Calculated properties

| Compound | Space group | Method | Remark | Result |
|---|---|---|---|---|
| HfNi6Ge4 | P-6m2 | r²SCAN | metallic, and in good metals electrons carry most of the heat | B/G ratio 2.92; longitudinal elastic wave velocity (vl) 5.24 km/s; transverse wave speed cT 2.54 km/s; average sound velocity 2.86 km/s; Debye temperature 362 K; minimum lattice thermal conductivity 1.0 W/m-K |
| C9H13FN6O3 | P-1 | r²SCAN+rVV10 | - | bulk modulus K 18 GPa |
| CaPd(CO3)2 | R-3 | r²SCAN | - | conduction-band effective mass parallel to the ab plane 12 m₀ |
| I3 Li2 O9 Rb1 | P21/c | r²SCAN | - | calculated bandgap energy 4.33 eV |
| Al1 O6 Pa1 V1 | P312 | r²SCAN | - | energy above the ground-state hull 26 meV/atom; E_coh 6.79 eV/atom; crystal density 6.67 g/cm^3; formation energy E_f calculated with spin–orbit coupling (SOC) -3.281 eV/atom |
| La6Bi2SbTe3 | C2/m | r²SCAN+rVV10 | - | occupied Bi 6p band center relative to the Fermi level -2.34 eV; number of electrons in occupied 5s states per Sb atom 1.5; occupied Sb 5s band center relative to the Fermi level -9.33 eV; number of electrons in occupied 5p states per Sb atom 3.7; occupied Sb 5p band center relative to the Fermi level -2.49 eV; number of electrons in occupied 5s states per Te atom 1.6 |
| Al2 Ge1 Pd5 | Pbam | r²SCAN | - | average volume of palladium atoms by Bader partitioning 18.0 Å³; average volume of aluminum atoms by Bader partitioning 7.0 Å³; average volume of germanium atoms by Bader partitioning 12.6 Å³ |
| Cr1 F5 Mg1 S1 | P-1 | r²SCAN+U | - | C11 118 GPa; C12 31.9 GPa; C13 18.2 GPa; C22 84.6 GPa; C23 26.2 GPa; C33 138 GPa |
| Fe1 Ir1 Mn1 V1 | F-43m | r²SCAN | - | total magnetic moment per atom 1.25 μB/atom |
| As2 Ba6 O1 P1 | P21/c | r²SCAN+rVV10 | - | number of electrons in occupied 3p states per P atom 4.8; occupied P 3p band center relative to the Fermi level -1.89 eV; number of electrons in occupied 2p states per O atom 5.3; occupied O 2p band center relative to the Fermi level -3.83 eV |
| SrCaAg6 | Pmm2 | r²SCAN | - | calculated bandgap energy 0.00 eV |
| Bi1 Ni1 Y4 | P21/m | r²SCAN | - | total magnetic moment per atom 0.12 μB/atom |